r2SCAN-L run on Co2NiCdN [P4/mmm] finished: magnetization M = 0.56 Bohr magnetons per atom
PBEsol run on FeRhF6 [R-3] finished: magnetization M = 0.62 Bohr magnetons per atom
r²SCAN run on Nb3CrRu4 [Im-3m] finished: magnetization M = 0.50 Bohr magnetons per atom
PBEsol run on MnSn2 [P4/mmm] (remark: not the ground state) finished: magnetization M = 0.99 Bohr magnetons per atom
HSE06+D3(BJ) run on TaWV2S8 [P3m1] finished: magnetization M = 0.24 Bohr magnetons per atom
r2SCAN+D3(BJ) run on ZrVS4 [Cm] finished: magnetization M = 0.19 Bohr magnetons per atom
HISS run on Na2LiMoF6 [Fm-3m] finished: magnetization M = 0.30 Bohr magnetons per atom
PBEsol run on cubic perovskite SrNiO3 (remark: doubtful) finished: magnetization M = 0.21 Bohr magnetons per atom
PBEsol run on HfFe5 [F-43m], +3.6% uniaxial strain along [110], other dimensions held finished: magnetization M = 1.74 Bohr magnetons per atom
HSE12 run on Ag3PdNi [P2/m], at 16 GPa finished: magnetization M = 0.20 Bohr magnetons per atom
r²SCAN run on LuNiF6 [R-3], on the lattice of LuRhF6 finished: magnetization M = 0.38 Bohr magnetons per atom
r²SCAN run on EuOH [R-3m], -3% biaxial strain in the (0001) plane finished: magnetization M = 2.00 Bohr magnetons per atom
PBEsol run on K2RuO2F [P-3m1] finished: magnetization M = 0.10 Bohr magnetons per atom
BEEF-vdW run on CrFe2I6 [C2/m] finished: magnetization M = 1.26 Bohr magnetons per atom
mBJ run on Ca2LaRuO6 [P-1] (remark: not the ground state) finished: magnetization M = 0.30 Bohr magnetons per atom
PBEsol run on CoNiCu4 [P2/m] finished: magnetization M = 0.30 Bohr magnetons per atom
WC run on Mn2Sb [P4/nmm] (remark: not the ground state) finished: magnetization M = 1.58 Bohr magnetons per atom; vs observed: saturation moment per atom 0.627 μB (0 K, absolute saturation)
PBEsol run on CoAu2CuSn2 [Immm], +1.5% uniaxial strain along [100], other dimensions held (remark: not the ground state) finished: magnetization M = 0.15 Bohr magnetons per atom
LDA (VWN) run on Co3PtN [Pm-3m], +2% biaxial strain in the (001) plane finished: magnetization M = 1.00 Bohr magnetons per atom
HSE06 run on TiCrSn2O8 [Immm] finished: magnetization M = 0.17 Bohr magnetons per atom
SOGGA run on AgCoP [P4/nmm] finished: magnetization M = 0.14 Bohr magnetons per atom
PBEsol+SOC run on Mn2AlB2 MAB phase finished: magnetization M = 0.16 Bohr magnetons per atom
PBEsol run on ErSF [P4/nmm] (remark: not the ground state) finished: magnetization M = 0.98 Bohr magnetons per atom
WC run on MnNb2O6 [C2/m] finished: magnetization M = 0.56 Bohr magnetons per atom
r2SCAN-L run on LiLu2RuO6 [P2_1/c], -2.4% uniaxial strain along [010] finished: magnetization M = 0.30 Bohr magnetons per atom
HSE06 run on Gd3GaO [P-4m2] finished: magnetization M = 0.00 Bohr magnetons per atom
PBEsol run on Fe5SiAs [P4/mmm] finished: magnetization M = 1.27 Bohr magnetons per atom
AM05 run on Fe7Co [R-3m] finished: magnetization M = 2.36 Bohr magnetons per atom
r2SCAN+SOC run on Co4N [Pm-3m], +2.4% biaxial strain in the (001) plane finished: magnetization M = 1.36 Bohr magnetons per atom
PBEsol run on Li3CeBi2 [P-3m1], +1.5% biaxial strain in the (10-10) plane finished: magnetization M = 0.17 Bohr magnetons per atom
WC run on Pt7Ni [Fm-3m] (remark: doubtful) finished: magnetization M = 0.26 Bohr magnetons per atom
LDA run on Cs2MoF5 [P4/mmm] (remark: not the ground state) finished: magnetization M = 0.37 Bohr magnetons per atom